R3̄ CaPtF₆ (011̄2) with a P6₃mc InN (101̄0) overlayer was studied in r2SCAN+rVV10, where its interfacial work of separation equals 1.00 J m-2, its minimum distance across the interface d_min equals 2.20 Å and its interface dipole potential step ΔV equals -0.442 eV.
Within r2SCAN+rVV10, Fd-3m LaMg2(110) on R-3m RbTbS2(10-14) (remark: this method failed a lab check: work of separation) is found to have an interfacial work of separation of 0.807 J m-2.